Crystal, Case, Method, Remark, Surface excess stress parallel to the cell edge of length 4.75 Å (positive values indicate tension) [N/m], in-plane surface stress normal to the 4.75 Å lattice vector (positive = tensile) [N/m], Shear surface stress along the 4.75 Å cell edge (absolute value) [N/m]
"unsupported 12-cation-layer slab model of the (101̄0) surface of α-Al₂O₃ (corundum, R3̄c)", "Miller indices referred to a 4.8 × 4.8 × 13.0 Å cell, 6 H₂O adsorbed per 62 Å² surface cell on each side", r2SCAN+rVV10, not checked against measurements, 0.16, -3.21, 0.00